DFT results

According to r²SCAN, an In atom (with a share of the trapped electrons; neighbours O at 2.12, 2.23, 2.25, 2.29 and 2.40 Å; nearest metal Ga at 2.90 Å; 2.04 Å from the defect) at an O vacancy (charge 0; the missing O was bonded to 2 In, 1 Ga and 1 Zn; nearest metals Ga at 1.4 Å, In at 2.0 Å, Zn at 2.5 Å, In at 2.7 Å and Zn at 3.2 Å) in amorphous InGaZnO4 (remark: such values missed their lab check, which had only other elements; a learned potential made the glass) has a ¹¹⁵In C_Q of 143 MHz and an EFG asymmetry parameter η of 0.86.